DFT results

MoZr3 in No. 129
functional: SCAN+rVV10
remark: doubtful
near-Fermi-level density of states (DOS, window half-width ≈ 0.2 eV): 1.432 states/eV per atom

Zn5Mo in No. 65
functional: DFT-r2SCAN
near-Fermi-level density of states (DOS, window half-width ≈ 0.2 eV): 0.331 states/eV per atom
Hill shear modulus: 65.87 GPa
Young's modulus (Voigt–Reuss–Hill average): 168.9 GPa
Poisson's ratio νH in the Hill approximation: 0.282
longitudinal wave velocity of the polycrystalline aggregate: 5.107 km s⁻¹
isotropic aggregate VS: 2.812 km s⁻¹